Q: What does DFT-r2SCAN give for ScNiPtGa (#187)?
A: The permittivity at 633 nm (ε1) is -2.7 and the permittivity at 633 nm (ε2) is 14.

Task: estimate the DFT-r2SCAN result for YPt₇P₂ (#139).
Answer: permittivity at 633 nm (ε1) 6.2 and permittivity at 633 nm (ε2) 24

Q: What does r²SCAN+rVV10 give for Ba₂PtBi₅ (#107)?
A: The permittivity at 633 nm (ε1) is -4.5 and the permittivity at 633 nm (ε2) is 17.

Task: estimate the DFT-r2SCAN result for Au₂InBi (#59).
Answer: permittivity at 633 nm (ε1) -22 and permittivity at 633 nm (ε2) 19

Q: What does DFT-r2SCAN give for La₄Ir₃ (#12)?
A: The permittivity at 633 nm (ε1) is 5.5 and the permittivity at 633 nm (ε2) is 14.

Task: estimate the r²SCAN+rVV10 result for SrCa₂ScSe₄ (#10).
Answer: permittivity at 633 nm (ε1) 3.2 and permittivity at 633 nm (ε2) 1.1

Q: What does r²SCAN+rVV10 give for NiHfTe₂ (#64)?
A: The permittivity at 633 nm (ε1) is 6.2 and the permittivity at 633 nm (ε2) is 13.

Task: estimate the DFT-r2SCAN result for AcPaNi₂Si₂ (#164).
Answer: permittivity at 633 nm (ε1) 1.2 and permittivity at 633 nm (ε2) 22

Q: What does DFT-r2SCAN give for Ti₂Zn₅Ge (#55)?
A: The permittivity at 633 nm (ε1) is 6.0 and the permittivity at 633 nm (ε2) is 19.

Task: estimate the DFT-r2SCAN result for Rh₃PdZn₄ (#123).
Answer: permittivity at 633 nm (ε1) -2.4 and permittivity at 633 nm (ε2) 16

Q: What does DFT-r2SCAN give for Ca₃YPd₄ (#123)?
A: The permittivity at 633 nm (ε1) is -10 and the permittivity at 633 nm (ε2) is 8.0.

Q: What does DFT-r2SCAN give for Y2MgAl (Fm-3m)?
A: The permittivity at 633 nm (ε1) is 1.8 and the permittivity at 633 nm (ε2) is 26.

Task: estimate the DFT-r2SCAN result for SrAu (#11).
Answer: permittivity at 633 nm (ε1) -6.5 and permittivity at 633 nm (ε2) 7.4

Q: What does DFT-r2SCAN give for LaGaAl₂ (#38)?
A: The permittivity at 633 nm (ε1) is -8.2 and the permittivity at 633 nm (ε2) is 31.

Q: What does DFT-r2SCAN give for CaPd3Cu2 (P6/mmm)?
A: The permittivity at 633 nm (ε1) is -7.8 and the permittivity at 633 nm (ε2) is 21.

Task: estimate the DFT-r2SCAN result for ordered Mg₀.₅Zn₄.₅Ag (#166).
Answer: permittivity at 633 nm (ε1) -15 and permittivity at 633 nm (ε2) 37

Q: What does DFT-r2SCAN give for CaIr₃Si₇ (#167)?
A: The permittivity at 633 nm (ε1) is 16 and the permittivity at 633 nm (ε2) is 13.

Task: estimate the DFT-r2SCAN result for Ba₈AgAu₂N (#65).
Answer: permittivity at 633 nm (ε1) -4.2 and permittivity at 633 nm (ε2) 6.2

Q: What does DFT-r2SCAN give for La₆Mg₂₃S (#225)?
A: The permittivity at 633 nm (ε1) is -16 and the permittivity at 633 nm (ε2) is 19.

Q: What does r²SCAN+rVV10 give for CeScSb (#139)?
A: The permittivity at 633 nm (ε1) is 5.7 and the permittivity at 633 nm (ε2) is 7.9.

Q: What does DFT-r2SCAN give for Y₃CBi (#127)?
A: The permittivity at 633 nm (ε1) is -0.19 and the permittivity at 633 nm (ε2) is 8.0.

Q: What does r²SCAN+rVV10 give for La₃CoBi (#140)?
A: The permittivity at 633 nm (ε1) is 6.3 and the permittivity at 633 nm (ε2) is 13.

Q: What does DFT-r2SCAN give for VMnFe₄Si₂ (#166)?
A: The permittivity at 633 nm (ε1) is 23 and the permittivity at 633 nm (ε2) is 30.

Task: estimate the DFT-r2SCAN result for ScRuZn₂ (#139).
Answer: permittivity at 633 nm (ε1) 17 and permittivity at 633 nm (ε2) 15

Q: What does DFT-r2SCAN give for YMg2Au4Zn (R-3m)?
A: The permittivity at 633 nm (ε1) is -11 and the permittivity at 633 nm (ε2) is 17.

Task: estimate the DFT-r2SCAN result for AgGa3Al12 (P4/mmm).
Answer: permittivity at 633 nm (ε1) -55 and permittivity at 633 nm (ε2) 15

Q: What does DFT-r2SCAN give for Sc2IrZn (P4/mmm)?
A: The permittivity at 633 nm (ε1) is 1.9 and the permittivity at 633 nm (ε2) is 14.

Q: What does DFT-r2SCAN give for PuB2 (P6/mmm)?
A: The permittivity at 633 nm (ε1) is -0.99 and the permittivity at 633 nm (ε2) is 22.

Q: What does DFT-r2SCAN give for Mg₄PdGa₃ (#25)?
A: The permittivity at 633 nm (ε1) is -17 and the permittivity at 633 nm (ε2) is 32.

Q: What does DFT-r2SCAN give for VCr₃ (#71)?
A: The permittivity at 633 nm (ε1) is 22 and the permittivity at 633 nm (ε2) is 31.

Q: What does DFT-r2SCAN give for Sr₂AmVO₆ (#225)?
A: The permittivity at 633 nm (ε1) is 1.6 and the permittivity at 633 nm (ε2) is 1.3.

Task: estimate the DFT-r2SCAN result for BaAu₄Al₄ (#137).
Answer: permittivity at 633 nm (ε1) -8.6 and permittivity at 633 nm (ε2) 17